Computed values

r2SCAN on r2SCAN+rVV10 geometries run on hydroxyl-covered anatase TiO2(001) with a terminal OH density of 4.7 × 10¹⁴ cm⁻², C atom (bonded to 3 H and N; one of 2 alike) of intact adsorbed 1,3-dimethylimidazol-2-ylidene, coverage 0.78 × 10¹⁴ cm⁻² (remark: the real surface's full reconstruction is left out; at best metastable, as a reacted form is lower) finished: Bader charge of C (ground state) = 0.35 e, Bader charge of C (with the core hole, counting its charge) = -0.75 e, adsorbate's gain of Bader electrons with the core hole (which overstates the charge transfer) = 0.12, range of the initial-state C 1s shifts over the like atoms (highest less lowest) = 0.07 eV
r2SCAN on r2SCAN+rVV10 geometries run on OH/H-terminated Si0.5Ge0.5(100) (OH on Si and H on Ge of each dimer, alternating sides along the row), C atom (in C4F6; bonded to 2 F and C, and to Si of the surface) of reacted hexafluorobutadiene (inserted into a surface Ge-Si bond), coverage 0.82 × 10¹⁴ cm⁻² (remark: one random arrangement of the alloy; other products may be lower) finished: Bader charge of C (ground state) = 0.58 e, Bader charge of C (with the core hole, counting its charge) = 0.01 e, adsorbate's gain of Bader electrons with the core hole (which overstates the charge transfer) = 0.40